Simulation summary

| Formula | Symmetry | Case | Theory | Remark | Substitution energy [eV] |
|---|---|---|---|---|---|
| rhombohedral Bi2Se3 | R-3m | chlorine atom occupying a selenium lattice site (6-fold site), 1 in 21 | rVV10 | - | -0.61 |
| rock-salt SnTe | - | tantalum atom occupying a tin lattice site, 1 in 16 | MACE-MPA-0 (machine-learned potential) | - | 1.60 |
| InGa2AlAs4 | P-42m | Pb substituting for In, 1 in 4 | SevenNet-l3i5 (machine-learned potential) | - | 0.84 |
| Ba2Au3Si | Pmm2 | Ag substituting for Au (next to 2 Si), 1 in 12 | r2SCAN+rVV10+SOC | doubtful: it includes the strain energy of another functional's geometry | 0.89 |